Computed values

When LiSr2AgP2 in Amm2, No. 38 is calculated with WC, the calculated band gap is 0.53 eV.

We ran DD-PBE0 on CsSrCO3F in P-6m2, No. 187 (-1% biaxial strain parallel to (11-20)) and found that its calculated band gap is 8.18 eV.

We ran DFT-HSE06 on Pt2NiSi3 in R3m, No. 160 and found that its calculated band gap is 0.00 eV.

When Rb4F3Br in Pmmm (on the lattice of Cs4F3Br) is calculated with SCAN, the calculated band gap is 4.59 eV.

We ran HSE06@PBE on anatase-type ZrO2 in I4_1/amd, No. 141 and found that its calculated band gap is 5.87 eV. As measured, ZrO2 (phase not stated) has a band gap of 5.8 eV (gate oxide).

We ran DFT-HSE06 on CdIn4Se7 in C2/c, No. 15 and found that its calculated band gap is 1.10 eV.

When Sc2InN in R-3m is calculated with DFT-r2SCAN, the calculated band gap is 0.00 eV.

We ran evGW0@PBEsol on Pb3STe2 in P3m1 and found that its calculated band gap is 1.13 eV.

We ran r2SCANh on CdS in R3m, No. 160 (pressurized to 4.5 GPa) and found that its calculated band gap is 2.35 eV. Experimentally, CdS (P63mc) at ambient pressure has a band gap of 2.5 eV (298 K).

When Pd2TeSeO6 in Cm, No. 8 (uniaxial strain ∥ [010]: +2%) is calculated with DFT-HSE06, the calculated band gap is 2.62 eV.

We ran DFT-r2SCAN on Cs2TlAlCl6 in Fm-3m, No. 225 (-1.5% biaxial strain parallel to (111)) and found that its calculated band gap is 4.29 eV.

When Pb2ZnS2Se in Cmc2_1, No. 36 (-1.5% biaxial strain parallel to (001)) is calculated with evGW0@PBEsol, the calculated band gap is 1.35 eV.

We ran SCAN+rVV10 on SnCd2S2Se in I4mm, No. 107 (-0.75% biaxial strain parallel to (110)) and found that its calculated band gap is 0.00 eV.

We ran r2SCAN+rVV10+SOC on Au8Ge in I4/mmm, No. 139 and found that its calculated band gap is 0.00 eV.

We ran DD-PBE0 on InBN2 in P3m1, No. 156 and found that its calculated band gap is 1.66 eV.

We ran vdW-DF on NiAl3 in Pmmm, No. 47 (-1.6% biaxial strain parallel to (001)) and found that its calculated band gap is 0.00 eV. In experiments on unstrained NiAl3 (Pnma), the band gap is 0 eV (metallic, no gap).